Calculations on the reaction O-AlMe2* + H2O → O-AlMe(OH)* + CH4 (co-reactant's ligand exchange; following O-H* + AlMe3 → O-AlMe2* + CH4; the grafted Al is bonded to one O and one OH of the surface) on α-cristobalite SiO2(101) with 4.9 single Si-OH groups per nm² (lateral cell area of 1.63 nm²) with HSE06-D3(BJ)//r2SCAN+rVV10 (remark: not checked against measurements; includes a rearrangement after desorption) yield a desorption energy of the gaseous product of -0.28 eV.